DFT results

According to DFT-PBEsol, MgGaAlSe₂TeS in No. 1 (50% unlike-species pairs, P1 ordering) has a relative energy vs. the P1 ordering with 100% heteroatomic pairs of 7.662 meV per atom.